HfCo4As2(100) surface (P42/mnm), d_slab = 7.0 Å by hybrid DFT (HSE06) → calculated electronic band gap 0.00 eV
NiAgSe3, thin film exposing the (010) face, ≈12-Å-thick layer with the outermost Se substituted by Te, indices in the ordered crystal's lattice basis by hybrid DFT (HSE06) → work function 4.97 eV
AuAg4 (I4/mmm), (110) surface, 8.1 Å film by MS0 (remark: doubtful) → density of states within about 0.2 eV of the Fermi energy 0.305 states/eV per atom
ZrTiMoCu (F-43m) by WC → density of states within about 0.4 eV of the Fermi energy 0.788 states/eV per atom
RuFeIr3 (C2/m) by DFT-LDA → net magnetization 0.40 μ_B/atom
PdNi2Sn4 (R-3m), (10-11) surface, 10.6 Å film by DFT (r2SCAN) → work function 4.52 eV
La2RuFeSi4 (Amm2) by MACE-MPA-0 (machine-learned potential) (remark: without LO-TO splitting) → highest Γ-point phonon frequency 378 1/cm
Cd5ZnS5Te (Cm), neutral V_S defect (site 5 of 5), 36-atom supercell, referenced to the pure elements by hybrid DFT (HSE06) (remark: doubtful: it includes the strain energy of another functional's geometry) → E_f 2.97 eV
Zr4CoPt(101) surface (P4/mcc), d_slab = 8.3 Å by DFT-LDA (remark: doubtful: it includes the strain energy of another functional's geometry) → surface energy γ 2.21 J m⁻²
half-Heusler TiIrAs by hybrid DFT (HSE06) → a 5.873 Å, mass density 10.33 g/cm3, average nearest-neighbor distance ⟨d_NN⟩ 2.543 Å, mean interatomic distance between iridium and its 8 nearest neighbouring atoms 2.543 Å
vacancy-ordered double perovskite rubidium hexabromopalladate(IV), (110) surface plane, d_slab = 14.6 Å by CHGNet 0.3.0+D3(BJ) (machine-learned potential) → surface energy γ 0.25 J m⁻²
RbAuSeS2(100) surface (C2/c), d_slab = 9.1 Å by hybrid DFT (HSE06) (remark: doubtful: the cells may differ in a second way, such as a distortion that only some of them made, so their differences needn't come from the stated change) → surface energy γ 0.14 J m⁻²